Calculated properties

1. amorphous InGaZnO4 of low density (5.24 g/cm³), In atom (bonded to 4 O and 1 H; to 5 O without the defect; 1.86 Å from the defect) at an O vacancy holding one H (charge +1; as H on metal; the missing O was bonded to 1 In and 2 Zn; nearest metals In at 1.9 Å, Zn at 2.2 Å, Zn at 2.3 Å, Zn at 3.3 Å and In at 4.1 Å): HSE06 on r2SCAN geometries (remark: such values missed their lab check, which had only other elements; a learned potential made the glass; includes a lasting rearrangement of the glass; the sign means little, as η is near 1) ¹¹⁵In NMR quadrupolar coupling parameter C_Q 117 MHz
2. amorphous In-Zn mixed oxide with a molar In-to-Zn ratio of 1:1, In atom (bonded to 5 O; to 6 O without the defect; 2.60 Å from the defect) at an O vacancy (charge +2; the missing O was bonded to 3 In and 1 Zn; nearest metals In at 2.1 Å, Zn at 2.5 Å, In at 2.6 Å, In at 2.6 Å and In at 3.5 Å): DFT (r2SCAN) (remark: such values missed their lab check, which had only other elements; a learned potential made the glass; includes a lasting rearrangement of the glass) ¹¹⁵In NMR quadrupolar coupling parameter C_Q -207 MHz, EFG asymmetry parameter η 0.81
3. amorphous oxide with a metal composition of In:Ga:Zn = 2:1:1, In atom (bonded to 5 O at 2.05 to 2.21 Å), non-defective cell, melt-quench realization 3: HSE06 on r2SCAN geometries (remark: such values missed their lab check, which had only other elements; a learned potential made the glass) ¹¹⁵In NMR quadrupolar coupling parameter C_Q 309 MHz
4. amorphous oxide with a metal composition of In:Ga:Zn = 4:2:3, In atom (bonded to 5 O; to 6 O without the defect; 2.79 Å from the defect) at interstitial H (charge +1; as a hydroxyl; nearest metals Ga at 2.4 Å, In at 2.7 Å, Ga at 2.8 Å, In at 2.8 Å and In at 2.8 Å): DFT (r2SCAN) (remark: such values missed their lab check, which had only other elements; a learned potential made the glass) ¹¹⁵In NMR quadrupolar coupling parameter C_Q -308 MHz, EFG asymmetry parameter η 0.60